Simulation summary

Q: What does DFT (PBEsol) give for InAlPSb (space group P3m1)?
A: The density of states within about 0.4 eV of the Fermi energy is 0.140 states/eV per atom, the Voigt–Reuss–Hill shear modulus is 25.69 GPa, the modulus of elasticity (Hill average) is 66.87 GPa, the C11 is 89.03 GPa, the C12 is 40.37 GPa and the C13 is 32.18 GPa.

Task: estimate the r2SCAN+SOC result for phosphorus substituting for boron (P<sub>B</sub>) in tetragonal PtRh<sub>2</sub>MgB (space group #123) (1 in 8).
Answer: density of states within about 0.4 eV of the Fermi energy 0.575 states/eV per atom

Task: estimate the PBEsol+SOC result for chromium substituting for ruthenium (Cr<sub>Ru</sub>) in pyrite-type ruthenia (1 in 8) (remark: doubtful: the run may have ended in a false, metastable or unconverged electronic or spin state).
Answer: density of states within about 0.4 eV of the Fermi energy 0.663 states/eV per atom, net spin magnetisation per cell 0.018 μB, largest atomic spin magnetic moment 0.056 μB and maximum absolute site-resolved orbital moment m<sub>orb</sub> 0.005 μB

Task: estimate the DFT-LDA result for monoclinic Pd<sub>4</sub>NiCu<sub>2</sub> (space group #12).
Answer: density of states within about 0.4 eV of the Fermi energy 1.309 states/eV per atom, spin polarization ratio near the Fermi energy -22.00 % and largest atomic spin magnetic moment 0.557 μB

Q: What does rVV10 give for Sb substituting for Pt in TiPtTe4 (space group P-3m1) (1 in 4)?
A: The density of states within about 0.4 eV of the Fermi energy is 0.583 states/eV per atom.

Q: What does r2SCAN meta-GGA give for tungsten substituting for vanadium (W<sub>V</sub>) in hexagonal vanadium diboride (25% W)?
A: The density of states within about 0.4 eV of the Fermi energy is 0.392 states/eV per atom.

Task: estimate the HSE03 result for iron substituting for iridium (Fe<sub>Ir</sub>) (site 2 of 3) in orthorhombic CoIr<sub>2</sub>Mo (space group #38) (1 in 16).
Answer: density of states within about 0.4 eV of the Fermi energy 0.477 states/eV per atom, spin polarization ratio near the Fermi energy 10.19 %, net spin magnetisation per cell 14.81 μB and largest atomic spin magnetic moment 2.867 μB

Q: What does r2SCAN+SOC give for Ti3AlB4 (space group Pmmm)?
A: The density of states within about 0.4 eV of the Fermi energy is 0.417 states/eV per atom.

Q: What does HSE06 hybrid DFT give for lithium substituting for germanium (Li<sub>Ge</sub>) in orthorhombic copper germanium selenide (1 in 5)?
A: The density of states within about 0.4 eV of the Fermi energy is 0.286 states/eV per atom.

Q: What does DFT (PBEsol) give for a neutral Mg-on-Au antisite in Mg4Au2Sn (space group R-3m) (28-atom cell)?
A: The density of states within about 0.4 eV of the Fermi energy is 0.336 states/eV per atom.

Task: estimate the vdW-DF-cx result for tantalum substituting for scandium (Ta<sub>Sc</sub>) in tetragonal In<sub>3</sub>Sc<sub>2</sub>La (space group #123) (1 in 8).
Answer: density of states within about 0.4 eV of the Fermi energy 0.855 states/eV per atom

Task: estimate the HSE06 hybrid DFT result for tetragonal Al<sub>3</sub>NiPt<sub>4</sub>Y<sub>2</sub> (space group #115).
Answer: density of states within about 0.4 eV of the Fermi energy 0.410 states/eV per atom